- YbWF6 (space group P-1): r2SCAN+U computed SOC-corrected band gap 0.06 eV
- LaTaSe3 (space group C2/m): DFT-HSE06 computed SOC-corrected band gap 0.00 eV
- Ta$_2$NiSe$_4$S$_2$ (space group C2/m): DFT-HSE06 computed SOC-corrected band gap 0.00 eV
- Sc$_3$IrCu (space group Cmcm): DFT-r2SCAN computed SOC-corrected band gap 0.00 eV